[harmonic transition-state theory on optB88-vdW//rev-vdW-DF2] reaction cymene* + O* → cyclo[C(C(CH3)2)CHCHC(CH3)CHCH]* + OH* on Ru(0001), cymene: p-cymene (remark: the same calculation in rev-vdW-DF2 missed its lab check on barriers): log10 of the forward rate coefficient in s⁻¹ per surface site at 200 °C, for unit coverages of the reactants = -0.2, log10 of the forward rate coefficient in s⁻¹ per surface site at 300 °C, for unit coverages of the reactants = 2.2, log10 of the forward rate coefficient in s⁻¹ per surface site at 400 °C, for unit coverages of the reactants = 3.9, log10 of the reverse reaction rate per site in s⁻¹ at unit coverages and 300 °C = 3.1
[harmonic transition-state theory on RPBE//rev-vdW-DF2] decomposition of surface-bound MoOBr₂ to surface-bound MoBr₂ and oxygen adatom on Mo(110) (remark: the saddle has no imaginary mode on a rigid slab; the barrier may be too low, as DFT didn't follow the whole path): decadic logarithm of the forward rate coefficient in s⁻¹ at 200 °C = 12.3, decadic logarithm of the forward rate coefficient in s⁻¹ at 300 °C = 12.3, decadic logarithm of the forward rate coefficient in s⁻¹ at 400 °C = 12.3, log10 of the reverse reaction rate per site in s⁻¹ at unit coverages and 300 °C = 4.1